[PBE] Ag4Sn3Se5 [R-3m]: calculated Eg (direct) = 0.30 eV
[r²SCAN+rVV10] AgSnCl7 [C2/m]: volume per atom = 25.5 Å³ per atom
[r2SCAN] UOs [Pmma]: volume per atom = 17.8 Å³ per atom
[r²SCAN+U+rVV10] VF4 [P21/c]: maximum altermagnetic spin splitting = 0.04 eV, mean altermagnetic band splitting = 0.015 eV, altermagnetic (AM) stabilisation energy ΔE = min(E_non-AM) − min(EAM) = 0.0 meV per magnetic atom
[r²SCAN+rVV10] CsPt2Se3 [R-3m]: density = 7.55 g cm⁻³, ΔE vs. competing phases = -33 meV per atom, atomization energy per atom = 4.28 eV per atom
[the learned potential PET-MAD (on structures that it relaxed and DFT didn't)] cubic K2LiAlF6 [Fm-3m], ion: Li, by: vacancy: MLIP energy barrier for lithium migration via the vacancy mechanism = 1.98 eV, 3D percolation barrier for lithium vacancy hopping, computed with a machine-learning force field (MLFF) = 1.98 eV
[r2SCAN] Sr2SCl2 [P63mc]: volume per atom = 30.3 Å³ per atom
[r2SCAN] Cs2S [Pnma]: net magnetic moment μ = 0.00 Bohr magnetons per atom